r2SCAN+rVV10 run on scandium aluminate perovskite, Se_Al center, on 1 of 8 sublattice sites (remark: doubtful) finished: calculated largest spacing between adjacent energy levels near the Fermi level = 1.714 eV
r2SCAN+D3(BJ)-ATM run on chalcopyrite-type zinc germanium phosphide, Re_Ge center, on 1 of 8 sublattice sites finished: total spin moment per cell = 0.941 Bohr magnetons, largest atomic spin magnetic moment = 0.455 Bohr magnetons
mBEEF run on Ti₄Pt₃NiGe₄ (P4̄m2, tetragonal) (remark: doubtful: it includes the strain energy of another functional's geometry) finished: ΔE_f = -1.0 eV per atom
HSE run on SrPt2Zn4 (P42/mnm), (001) surface, 10.3 Å film finished: calculated energy band gap = 0.0 eV
HSE run on In₂GaBP₄ (Pm, monoclinic), Fᵢ⁰ center, simulation box of 32 atoms finished: calculated largest spacing between adjacent energy levels near the Fermi level = 1.166 eV, calculated E_gap (HOMO-LUMO) = 0.000 eV
r²SCAN run on V3Cr2W3 (Fmmm) finished: near-Fermi-level density of states (DOS, window half-width ≈ 0.4 eV) = 0.747 states/eV per atom
LDA run on PtOF2, Cl substituting for F (2-fold site) in a sheet, 1 in 16 (remark: doubtful: it includes the strain energy of another functional's geometry) finished: substitutional energy = 1.1 eV
r²SCAN run on Au₅CuBi₄, film, in (110) orientation,, around 12 angstroms thick, outermost bismuth swapped out for arsenic finished: near-Fermi-level density of states (DOS, window half-width ≈ 0.2 eV) = 0.481 states/eV per atom
HSE run on (0 1 0) CuP₄ surface (P2₁/c, monoclinic), 4.8 Å slab (remark: doubtful: it includes the strain energy of another functional's geometry) finished: E_surf = 0.8 J/m^2
HSE run on Mg₂PtSn (P4/mmm, tetragonal) (remark: doubtful) finished: near-Fermi-level density of states (DOS, window half-width ≈ 0.2 eV) = 0.283 states/eV per atom
GGA-PBEsol run on (1 1 0) TiVO₄ surface (C222₁, orthorhombic), 9.2 Å slab finished: net magnetization = 0.2 μB/atom
r2SCAN+D3(BJ) run on Ta2TiPt2Se10 (Cm), sheet, 1 layer finished: near-Fermi-level density of states (DOS, window half-width ≈ 0.2 eV) = 0.282 states/eV per atom